Computed values

compound; space group; system; theory; remark; result
O16Ra8Sn3Ti; Immm; non-spin-polarized; r2SCAN; -; E_form -2.65 eV atom⁻¹
AsGeNa; P6_3mc; -; r2SCAN+rVV10; -; signed distance to the hull of all other phases (positive above) 3 meV per atom
H2NSSb; Immm; -; HSE06+D3; -; atomic volume 14.1 A^3/atom
BaMgS4; P2_1/c; -; r2SCAN; -; atomic volume 23.8 A^3/atom
SrSn3; Pm-3m; -; r2SCAN, from the optical spectrum; -; Drude plasma frequency 4.70 eV
CdF4Sr; P4/mmm; -; r2SCAN; -; magnetization M 0.00 μB/atom
Cs2Te3; Cmc2_1; -; an independent-particle absorption spectrum (r2SCAN+rVV10, shifted to HSE06's gap); -; "optical birefringence at 589 nm 1.443; refractive index at a wavelength of 589 nm 3.30; calculated absorption onset relative to the band gap 0.10 eV"
Ga2In2Sr; I4/mmm; -; anisotropic Eliashberg theory in PBEsol; -; superconducting critical temperature Tc (anisotropic Migdal–Eliashberg) 0.0 K
Cu3Sb4Y3; I-43d; -; r2SCAN, quasi-harmonic to first order; -; "r²SCAN orientation-averaged coefficient of linear thermal expansion at 300 K 14.1 10⁻⁶/K; linear thermal expansivity α averaged from 300 K to 1000 K using the r2SCAN meta-GGA 14.5 10⁻⁶/K; average Grüneisen parameter at 300 K (r2SCAN) 1.89; αV BT (300 K, r²SCAN) 3.42 MPa/K"
N2ScTa; P6_3/mmc; -; r2SCAN+rVV10; -; magnetization M 0.00 μB/atom
I3SrTl; R-3; -; HSE06; -; calculated band gap Eg 4.04 eV
Br2Se2Ta; C2/m; -; r2SCAN+rVV10; -; calculated band gap Eg 0.78 eV
B24Ba3Th; Im-3m; -; r2SCAN; -; "mass density 5.01 g cm⁻³; signed distance to the hull of all other phases (positive above) 2 meV per atom; cohesive energy per atom 6.25 eV atom⁻¹; Fermi-level density of states 0.08 per eV per atom"
K4In13Bi10; I-43m; -; r2SCAN+rVV10; -; magnetization M 0.00 μB/atom
SrNi2As2; I4/mmm; -; r2SCAN; -; "total solar absorptance of a smooth, flat surface 43 %; quasi-static Q_LSPR (−ε1/ε2) at 633 nm 0.20; reflectivity at 633 nm 54 %; luminous transmittance in daylight (10 nm film) 48 %; reflectance contrast between polarisations at 633 nm 32 points; second-largest principal plasma energy ħω_p as a fraction of the largest 1"
AsN2SbTh2; P-4m2; -; r2SCAN+rVV10; -; magnetization M 0.00 μB/atom
C2ScZr; R-3m; -; r2SCAN; -; "mass density 5.13 g cm⁻³; signed distance to the hull of all other phases (positive above) 138 meV per atom; cohesive energy per atom 6.90 eV atom⁻¹; Fermi-level density of states 0.48 per eV per atom"
AuPt3Zn4; I4/mmm; -; r2SCAN; -; atomic volume 14.5 A^3/atom
O5SeTi; P2_1/c; -; HSE06; -; calculated band gap Eg 5.05 eV
BiInTe3; R3m; -; r2SCAN+rVV10; without LO-TO splitting; maximum zone-center phonon frequency (no LO-TO splitting) 196 cm⁻¹
OsScTcW; Pmma; -; r2SCAN; -; electron-phonon resistivity at 300 K 7.2 uOhm cm
3R beta-copper(I) thiocyanate; R3m; -; r2SCAN+D4; -; E_form 0.14 eV atom⁻¹
potassium aluminate (KAlO2); Ima2; -; r2SCAN+rVV10; -; "frequency of the lowest Γ-point optical mode -77 cm⁻¹; highest zone-centre vibrational frequency including the LO shift 966 cm⁻¹"
Ni6SbSi; P4/mmm; -; r2SCAN; -; magnetization M 0.00 μB/atom